{"formula": "TiSn4S2Se8", "sg": "P3m1", "case": "neutral V_S defect (site 1 of 2), periodic cell with 45 atoms", "xc": "rev-vdW-DF2", "calculated gap between the highest occupied and lowest unoccupied levels [eV]": 0.054}
{"formula": "La3Rh2C2N3", "sg": "I4/mmm", "case": "neutral La vacancy (13-fold site), 50-atom cell, from the pure elements", "xc": "GGA-PBEsol", "ΔE_f [eV]": 3.64}